{"formula": "beta-gallium oxide", "case": "Fe–Li defect pair (Fe(Ga)–Li(Ga)), charge 0, spin 5/2, on the Ga site with 4 O at a mean 1.84 Å and the Ga site with 6 O at a mean 2.00 Å, about C1 symmetry, nucleus: O with 1 Li at 2.00 Å and 2 Ga at 2.01 to 2.02 Å, 4.3 Å from the atom with the most spin", "xc": "PBEsol on HSE06 geometries", "remark": "not a gapped ground state in this method", "¹⁷O Fermi contact term [MHz]": -4.75, "¹⁷O dipolar hyperfine coupling T (A∥ = a_iso + 2T) [MHz]": -19.1, "e²qQ/h for ¹⁷O [MHz]": -8.84, "Voronoi atomic spin population ρ [electrons]": 0.664}
{"formula": "reaction of RhH(PF3)4 with HCl to form RhCl(PF3)4 and H2 in the gas phase", "xc": "ωB97X-D3(BJ)", "reaction entropy change ΔS at 298 K and a pressure of 1 bar [J/(mol K)]": -31.3, "zero-point vibrational energy contribution to the heat of reaction [kJ/mol]": -7.6}